Simulation summary

compound, space group, case, theory, result
Al2BAs3, No. 156, P = 4.5 GPa, PET-OMat-S (machine-learned potential), mean κ_lat (T = 300 K) 32.01 W/m·K; κL perpendicular to c at room temperature 35.59 W/m·K; κL along the c axis at room temperature 24.85 W/m·K; lattice thermal conductivity (κxx + κyy + κzz)/3 at room temperature with one isotope per element 32.20 W/m·K
Hg2Zn2Se3Te, P-4m2, -, PET-OMat-S (machine-learned potential), "elastic stiffness coefficient c44 25.27 GPa; Poisson's ratio from the Hill-averaged bulk and shear moduli 0.320; speed of sound (longitudinal, polycrystalline) 3.283 km/s; aggregate shear-wave velocity VS 1.688 km/s; θD^el 184.4 K"